Ba₅TaN₄F₂ (Cm, monoclinic), P(N) center (4-fold site), 1 in 12 by DFT-PBEsol (remark: doubtful: it relaxed to a cell whose proportions differ from the given one's by over 8%) -> ΔE_sub 0.42 eV